First-principles data

| formula | space group | case | method | remark | result |
|---|---|---|---|---|---|
| hydroxylated m-HfO₂(1̄11) with 2.3 terminal OH, 2.3 bridging OH and 2.3 H₂O per nm² | - | Si atom (in C4H12NSi; bonded to 2 H and N, and to O of the surface) of the adsorbed product of the step O-H* + SiH2(NEt2)2 → O-SiH2(NEt2)* + HNEt2, adsorbate coverage of 0.76 per nm² | PBEsol ΔSCF on r2SCAN+rVV10 geometries | its lab check passed, but had no case like this; the product may have lower forms | core-level Si 2p3/2 binding energy (from the vacuum level of the adsorbate-free surface, calibrated to one measured line) 105.78 eV |
| GaF3(01-12) with one added GaF3 unit | - | reaction Ga(OCH3)* + F* + CH3OH(g) → Ga(OCH3)2* + HF(g) at the added Ga atom (originally bonded to 6 F), 2.01 nm² cell | ωB97M-V//r2SCAN+rVV10 | not checked against measurements; a state may be metastable | reaction energy of the ligand's uptake -0.23 eV |
| ordered Hf₀.₅Zr₀.₅O₂ | Pc, no. 7 | Al_Zr-N_O associate, polar orthorhombic phase, Hf and Zr in alternate (001) planes, charge -1, spin 1/2, on the O site with 1 Hf and 2 Zr at a mean 2.11 Å, about C1 symmetry, nucleus: Al with 5 O at 1.92 to 2.06 Å and 1 N at 1.97 Å, part of the defect, 1.97 Å from the atom with the most spin | HSE06 | the isotropic part lacks core polarization | principal ²⁷Al hyperfine value (smallest in size) -34.8 MHz; principal ²⁷Al hyperfine value (middle in size) -37.3 MHz; principal ²⁷Al hyperfine value (largest in size) -37.6 MHz |
| V_N–2F complex near the interface of Si₃N₄ on the polar GaN faces | - | amorphous Si₃N₄ on GaN(0001̄) (N face), interface no. 2, 1.4 Å from the interface into the Si₃N₄ | HSE06 | one site in one model; shallow levels aren't counted | stable charge with the Fermi level at the VBM of GaN 2 e; stable charge with the Fermi level at the CBM of GaN -1 e |
| indium monophosphide | - | Se_P center, charge +1, atom: P with 4 In at 2.53 to 2.57 Å, 4.2 Å from the defect | HSE06 ΔSCF on r2SCAN geometries | such values missed their lab check, which had only other elements; one k-point can split like atoms by about 0.3 eV | core-level P 2p binding-energy shift (relative to the perfect crystal) 0.29 eV |
| homogeneous gas reaction in which ScH₂Br and AlH₃ swap ligands to yield ScH₃ and AlH₂Br | - | - | collision-limit rate theory on r2SCAN-D4//ωB97X-D3(BJ) | not checked against measurements; no saddle was found, and the real rate may be far lower; the pair may be trapped as a complex | log10 of an upper bound on the rate constant in cm³ molecule⁻¹ s⁻¹ (100 °C, high-pressure limit) -19.7; log10 of an upper bound on the rate constant in cm³ molecule⁻¹ s⁻¹ (200 °C, high-pressure limit) -17.5; log10 of an upper bound on the rate constant in cm³ molecule⁻¹ s⁻¹ (300 °C, high-pressure limit) -16.0; log10 of an upper bound on the rate constant in cm³ molecule⁻¹ s⁻¹ (400 °C, high-pressure limit) -15.0 |
| reaction SiH3CH3* → CH3* + SiH3* on Co/Si-terminated CoSi(100) precovered with 1.9 (EtCp) per nm² | - | 1.56 nm² of surface per periodic cell | r2SCAN+rVV10//rev-vdW-DF2 | the same calculation in rev-vdW-DF2 missed its lab check on clean surfaces' barriers; the clean surface was searched harder than the layer; the slab's lower magnetic state isn't used; the clean surface's cell may differ in width; the clean surface's value is doubtful | energy of the transition state less that on the clean surface, both relative to the gas 0.13 eV |
| H interstitial near the o-HfO₂(100)/a-SiO₂ interface | - | 6.1 Å inside o-HfO₂ from interface #2, 1 O neighbours at charge +1, 2 Hf neighbours at charge -1 | HSE06 | one site in one model; the H stays a proton, with its electrons on the stack's own atoms; this method missed its lab check | isotropic Hf-177 hyperfine coupling of the atom with the most spin (charge state 0) 3.2 MHz |